Co₃Fe₅ in Cmmm by PBE → net magnetic moment μ 2.26 μ_B/atom
C15 Co₂Ta in Fd3̄m by PBEsol → net magnetic moment μ 0.23 μ_B/atom
VGa3 in Pm-3n by rSCAN (remark: not the ground state) → net magnetic moment μ 0.73 μ_B/atom
FeGa₂ in P4/mmm, on the lattice of FeSi2 by PBE → net magnetic moment μ 0.15 μ_B/atom
AgCrS₂ in R3m by LAK → net magnetic moment μ 0.75 μ_B/atom
Co₂Fe₃Ni₇ in P4̄m2 by PBEsol → net magnetic moment μ 1.32 μ_B/atom
Al₂CuO₄ spinel by LDA → net magnetic moment μ 0.14 μ_B/atom
CoCuO₈Rh₄ in F4̄3m by revPBE → net magnetic moment μ 0.25 μ_B/atom
Mn2CoNi in Pmmm, +2.25% biaxial strain in the (100) plane by r2SCAN → net magnetic moment μ 0.37 μ_B/atom
Ni₂PrSb₂ in I4/mmm by PBEsol (remark: not the ground state) → net magnetic moment μ 0.45 μ_B/atom
Mn₃TlZn₂ in P4/mmm by r2SCAN → net magnetic moment μ 1.93 μ_B/atom
CdMn₂O₆Sn in P3̄m1 by PBEsol → net magnetic moment μ 0.77 μ_B/atom